First-principles data

formula & case & method & remark & Hf 4f core-level shift relative to the same atom in the defect-free structure [eV] \\
\hline
all-amorphous HfO2-on-In3GaZn2O8 stack & Hf atom (bonded to 5 O at 1.93 to 2.11 Å; 4.5 Å from the defect's centre; 1.5 Å into the amorphous HfO2 from the interface) at an O vacancy with added H (charge +1; 0.4 Å into the amorphous HfO2 from the interface) in a stack & r²SCAN ΔSCF on HSE06 geometries & atoms' shifts narrowly missed their lab check; one small model of the interface; atoms move off their sites; the passivant doesn't stay bonded at the defect; the frozen core made Hf's shifts 21% too large in test molecules & 0.28 \\